First-principles data

- Nb4B2SnAs in P-6m2: DFT-HSE06 (remark: doubtful: it includes the strain energy of another functional's geometry) enthalpy of formation -0.7 eV/atom
- TaRh4Al5 in P4/mmm: DFT-PBEsol lowest zone-center optical phonon frequency (negative if imaginary) 71.79 cm^-1